DFT results

r2SCAN + Landauer transport predicts that Al at the Σ5 (001) twist grain boundary in bcc Mo (substituting for Mo, 1.01 solute atoms per nm²) (remark: this method missed its lab check on pure metals' clean boundaries; may not be converged) has a segregation-induced change in GB specific resistance of 0.030 fΩ m², a RA of 1.15 fΩ m², a mean electron reflectivity of 58.7 % and a Landauer conductance per unit cross-sectional area of 0.5103 ×10¹⁵ S/m².